First-principles data

Within PBEsol, Rb2NiBr4Cl2 (I4/mmm) is found to have a cell volume per atom of 27.8 Å3/atom.
Within HISS+SOC, a sheet of UO2F2 (R-3m) (3 layers) is found to have a computed min. direct gap of 5.962 eV.
Within r2SCAN, a (10-10) slab of α-O₃U (P-3m1) (13.0 Å film) is found to have an electron affinity (EA) of 5.74 eV.
Within r2SCAN, a neutral B interstitial in Pt2Cu3 (C2/m) (30-atom cell, Pt-rich) is found to have an energy of formation of 0.64 eV.
Ti2PdN (P63/mmc) was studied in PET-MAD-S 1.6 (machine-learned potential), where its arithmetic mean of the Voigt and Reuss shear moduli equals 73.18 GPa, its Young's modulus (Voigt–Reuss–Hill average) equals 194.3 GPa, its elastic stiffness constant C11 equals 306.4 GPa, its elastic stiffness constant C12 equals 112.2 GPa, its elastic stiffness constant C13 equals 131.6 GPa and its elastic stiffness constant C33 equals 332.9 GPa.
A neutral Ge vacancy (site 2 of 2) in LuGe2TaO8 (I-4) (24-atom cell, from the pure elements) was studied in r2SCAN, where its energy of formation equals 10.80 eV.
As measured, O2Ti (rutile, P42/mnm) has a mean surface energy of 2.2 J/m² (surface enthalpy). Within vdW-DF-C09, a (110) slab of O₂Ti-II (Pbcn) (7.0 Å film) (remark: doubtful: it includes the strain energy of another functional's geometry) is found to have a surface energy σ of 1.31 J/m2.
A (110) slab of Ag₄AlSc₅ (P4/mmm) (4.8 Å film) was studied in r2SCAN, where its work function φ equals 3.69 eV.
Within r2SCAN, Ni8CuRhAl10 (I4/mmm) is found to have a crystal density of 6.265 g/cm^3, a mean NN distance of 2.483 angstrom, a lattice parameter a of 4.062 angstrom, a lattice parameter c of 29.10 angstrom, an average bond length from Rh to its 14 closest atoms of 2.714 angstrom and an average bond length from Cu to its 14 closest atoms of 2.720 angstrom.
Within rVV10, a sheet of HfSbTe4 (C2/m) (1 layer) is found to have a computed E_gap of 0.00 eV.
A (100) slab of Ge₂Pd₇Sc (I4/mmm) (8.0 Å film) was studied in PBEsol, where its near-Fermi-level density of states (DOS, window half-width ≈ 0.2 eV) equals 0.397 states/eV per atom.
Within PBEsol, the (001) surface of ScPtIn2 (Cmcm) (15.1 Å film) is found to have a surface energy σ of 1.33 J/m2.
MoN₃W₂ (P-6m2) was studied in r²SCAN+rVV10, where its near-Fermi-level density of states (DOS, window half-width ≈ 0.2 eV) equals 0.513 states/eV per atom.
A (110) slab of Mg₅Zn (P4/mmm) (8.9 Å film) was studied in r2SCAN, where its work function φ equals 3.77 eV.
Within PBEsol, a (100) slab of FNdS (P4/nmm) (3.9 Å film) is found to have a surface energy σ of 0.58 J/m2.
Hf substituting for Sn (HfSn) in Se₄SnTi (P-1) (1 in 4) was studied in HISS (remark: doubtful: the cells may differ in a second way, such as a distortion that only some of them made, so their differences needn't come from the stated change), where its near-Fermi-level density of states (DOS, window half-width ≈ 0.4 eV) equals 0.082 states/eV per atom.
A neutral Pd interstitial in Fr2PdSe2 (Immm) (40-atom cell) was studied in HISS, where its computed maximum gap around the Fermi energy equals 1.964 eV and its computed E_LUMO − E_HOMO equals 1.964 eV.
Within r²SCAN+SOC, a (100) slab of Cd₂MgS₂Se (Imm2) (10.4 Å film) is found to have an electron affinity (EA) of 3.95 eV.
A slab model of the (110) surface of IrTaTi₂ (about 9 Å thick, with Ni for the outermost Ir) was studied in GAM, where its near-Fermi-level density of states (DOS, window half-width ≈ 0.2 eV) equals 1.040 states/eV per atom.
A (11-20) slab of MgPbS₂ (R-3m) (5.8 Å film) was studied in LDA, where its electron affinity (EA) equals 4.31 eV.
A slab model of the (100) surface of CN₂Sc₆ (about 14 Å thick (on the ordered crystal's own axes), with Ga for the outermost Sc) was studied in r2SCAN, where its near-Fermi-level density of states (DOS, window half-width ≈ 0.2 eV) equals 0.387 states/eV per atom.
O substituting for Cl (OCl) in Br₂Cl₄Cs₂Sn (I4/mmm) (1 in 16) was studied in r2SCAN, where its net spin magnetization integrated over the cell equals 1 μ_B and its largest on-site spin moment equals 0.775 μ_B.
Within r²SCAN+SOC, a neutral Al-site vacancy (VAl) in Al₃Hf₂Zr₂ (Cmmm) (28-atom cell, from the pure elements) (remark: doubtful: it includes the strain energy of another functional's geometry) is found to have an energy of formation of 3.11 eV.
A (001) slab of AuGa₆Ru₅ (Immm) (12.7 Å film) was studied in r²SCAN+rVV10+SOC, where its work function φ equals 4.86 eV.